| formula | symmetry | system | theory | remark | result |
|---|---|---|---|---|---|
| TaWN2 | Pmm2 | C substituting for N (next to 4 Ta and 2 W), 1 in 16 | PBEsol | - | DOS near EF (about ±0.4 eV) 0.357 states/eV per atom |
| hexagonal TiMoN2 | P-6, no. 174 | - | SCAN | doubtful | DOS near EF (about ±0.4 eV) 0.205 states/eV per atom |
| rhombohedral ordered Sn0.25Ge0.375Si0.375 | R3m, no. 160 | Ga_Ge center (next to 1 Si and 3 Sn), 16.7% Ga | PBEsol | - | DOS near EF (about ±0.4 eV) 0.137 states/eV per atom |
| tetragonal AlAg | P4/mmm, no. 123 | - | r²SCAN | - | DOS near EF (about ±0.4 eV) 0.335 states/eV per atom; unscreened plasma energy averaged over polarisation directions 8.213 eV; ħω_p,ab 8.222 eV; intraband plasma energy for polarisation parallel to the c axis 8.196 eV; direction-averaged ρλ 8.699 10⁻¹⁶ Ω m²; basal-plane ρλ 8.502 10⁻¹⁶ Ω m² |
| Bi3Sb3Se4S2 | P3m1 | - | rev-vdW-DF2 | - | DOS near EF (about ±0.4 eV) 0.176 states/eV per atom |
| orthorhombic Pt3Si2 | Cmcm, no. 63 | - | r²SCAN | - | DOS near EF (about ±0.4 eV) 0.319 states/eV per atom |
| trigonal TaSnSe4 | P-3m1, no. 164 | Se_Sn^{×} center, 24-atom cell | PBE+D3(BJ) | - | DOS near EF (about ±0.4 eV) 0.316 states/eV per atom |
| rhombohedral ordered Sn0.5Ge0.25Si0.25 | R-3m, no. 166 | - | optB88-vdW | - | DOS near EF (about ±0.4 eV) 0.136 states/eV per atom; G_Hill 26.84 GPa; Young's modulus E in the Hill approximation 66.93 GPa; elastic stiffness constant C11 80.06 GPa; elastic stiffness constant C12 28.45 GPa; elastic stiffness constant C13 21.83 GPa |
| orthorhombic CuAlSnO4 | Imma, no. 74 | Cu_i^{×} center, 28-atom cell | PBEsol | doubtful | DOS near EF (about ±0.4 eV) 0.218 states/eV per atom; degree of spin polarisation around EF -44.38 % |
| tetragonal Co3Ag3Sb2 | P4mm, no. 99 | - | optB88-vdW | - | DOS near EF (about ±0.4 eV) 0.906 states/eV per atom; degree of spin polarisation around EF -39.96 %; maximum atom-resolved spin moment 1.460 μB |
| L12 MnNi3 | - | C_i^{×} center, 32-atom cell | PBEsol | doubtful | DOS near EF (about ±0.4 eV) 0.893 states/eV per atom; degree of spin polarisation around EF 8.63 % |
| Sc6NiTe2 | P31m | - | r²SCAN | - | DOS near EF (about ±0.4 eV) 0.987 states/eV per atom |